First-principles data

## Gd2O2Se (gadolinium oxyselenide) (space group I4/mmm)
DFT-r2SCAN results
crystal density: 7.76 g/cm3
energy relative to competing phases: 35 meV per atom
energy of cohesion: 6.55 eV/atom